DFT results

Q: What does spin-polarized r2SCAN+rVV10 on geometries relaxed without spin give for a shorted MIM capacitor with a wurtzite Al0.67Sc0.33N(0001) dielectric and Pt(111) electrodes (8 cation planes thick, ordered alloy with zigzag chains of the rarer cation, fcc Pt strained to fit the film, abrupt single-domain model, polarized from bottom to top, with one added N atom in the layer of cation plane 5 from the bottom, one per 55 Å², neutral cell) (remark: not checked against measurements)?
A: The uncorrected formation energy of the extra N referenced to N2 at 0 K is 3.11 eV.